DFT results

formula	space group	case	theory	remark	direction-averaged optical dielectric constant	mean long-wavelength refractive index	observed
CdS	#186	with the lattice vectors of CdSe	DFT-PBE	doubtful	6.696	2.588	unstrained CdS (P63mc): electronic permittivity 5.3, refractive index 2.32